First-principles data

When V substituting for Sn (site 2 of 2) in SnC (P63mc) (under +0.8% of biaxial strain in the (0001) plane, 6.25% V) is calculated with PBEsol, the lattice constant a is 3.585 Å, the lattice constant c is 11.49 Å, the mean distance from the doped site to its 4 nearest neighbours is 2.022 Å and the change in volume per atom is -0.896 %. We ran PBE+D3(BJ) on monoclinic ScSb₃Se₂Te₄ (Pm, monoclinic) and found that its lattice constant a is 7.218 Å, its lattice constant b is 4.107 Å, its lattice constant c is 10.08 Å, its density is 6.178 g/cm³, its mean distance to the nearest neighbour is 2.838 Å and its β of the conventional cell is 104.1 °. When ZrVSe2Te2 (Pm) is calculated with PBE+D3(BJ), the lattice constant a is 6.249 Å, the lattice constant b is 3.631 Å, the lattice constant c is 6.296 Å, the density is 6.455 g/cm³, the mean distance to the nearest neighbour is 2.619 Å and the β of the conventional cell is 90.25 °. We ran PBE on monoclinic NaHTeO₄ (P2₁/c, monoclinic) and found that its lattice constant a is 5.573 Å, its lattice constant b is 8.393 Å, its lattice constant c is 9.427 Å and its β of the conventional cell is 109.2 °. We ran PBE on monoclinic In₃As₂Sb (Cm, monoclinic) and found that its lattice constant a is 23.27 Å, its lattice constant b is 4.488 Å, its lattice constant c is 7.767 Å and its β of the conventional cell is 109.4 °. When Ge substituting for Si (next to 4 Pd, 4 Si and 3 Ti) in TiPdSi2 (Pmn21) (1 in 16) is calculated with PBEsol, the lattice constant a is 3.917 Å, the lattice constant b is 5.743 Å, the lattice constant c is 5.053 Å, the mean distance from the doped site to its 11 nearest neighbours is 2.698 Å and the change in volume per atom is 0.673 %. We ran PBEsol on TiSnSe (P3m1) and found that its lattice constant a is 3.342 Å and its lattice constant c is 6.304 Å. When RbSr3AsSe2 (P4/mmm) is calculated with PBEsol, the lattice constant a is 6.417 Å and the lattice constant c is 6.085 Å.